{"compound": "Sr3Se2S", "space_group": "Immm", "system": "electron carriers", "method": "r²SCAN + spin-orbit coupling", "absolute Seebeck coefficient S(T = 300 K) at doping level N = 1e+18 cm⁻³ [μV K⁻¹]": -493, "absolute Seebeck coefficient S(T = 300 K) at doping level N = 1e+19 cm⁻³ [μV K⁻¹]": -298, "absolute Seebeck coefficient S(T = 300 K) at doping level N = 1e+20 cm⁻³ [μV K⁻¹]": -123, "absolute Seebeck coefficient S(T = 300 K) at doping level N = 1e+21 cm⁻³ [μV K⁻¹]": -30}
{"compound": "Ba3CdTa2O9", "space_group": "P-3m1", "system": "mobile holes (h⁺)", "method": "r²SCAN + spin-orbit coupling", "absolute Seebeck coefficient S(T = 300 K) at doping level N = 1e+18 cm⁻³ [μV K⁻¹]": 709, "absolute Seebeck coefficient S(T = 300 K) at doping level N = 1e+19 cm⁻³ [μV K⁻¹]": 512, "absolute Seebeck coefficient S(T = 300 K) at doping level N = 1e+20 cm⁻³ [μV K⁻¹]": 323, "absolute Seebeck coefficient S(T = 300 K) at doping level N = 1e+21 cm⁻³ [μV K⁻¹]": 161}
{"compound": "arsenopyrite-type CoSb2", "system": "mobile holes (h⁺)", "method": "r²SCAN + spin-orbit coupling", "remark": "The undoped crystal's own electrons and holes change the coefficient by 10 μV/K or more up to 10²⁰ per cm³ at 300 K, up to 10²⁰ at 600 K and up to 10²¹ at 900 K, and the second set's often at heavier doping and lower temperature too. Those values, of which some even have their sign reversed, hang on the overlap, and on giving electrons and holes the same relaxation time. HSE06 gives these bands no gap", "absolute Seebeck coefficient S(T = 300 K) at doping level N = 1e+18 cm⁻³ [μV K⁻¹]": 2, "absolute Seebeck coefficient S(T = 300 K) at doping level N = 1e+19 cm⁻³ [μV K⁻¹]": 5, "absolute Seebeck coefficient S(T = 300 K) at doping level N = 1e+20 cm⁻³ [μV K⁻¹]": 32, "absolute Seebeck coefficient S(T = 300 K) at doping level N = 1e+21 cm⁻³ [μV K⁻¹]": 24}
{"compound": "rhombohedral LaAlO3", "space_group": "R-3c", "system": "electron carriers", "method": "r²SCAN + spin-orbit coupling", "absolute Seebeck coefficient S(T = 300 K) at doping level N = 1e+18 cm⁻³ [μV K⁻¹]": -513, "absolute Seebeck coefficient S(T = 300 K) at doping level N = 1e+19 cm⁻³ [μV K⁻¹]": -317, "absolute Seebeck coefficient S(T = 300 K) at doping level N = 1e+20 cm⁻³ [μV K⁻¹]": -139, "absolute Seebeck coefficient S(T = 300 K) at doping level N = 1e+21 cm⁻³ [μV K⁻¹]": -36}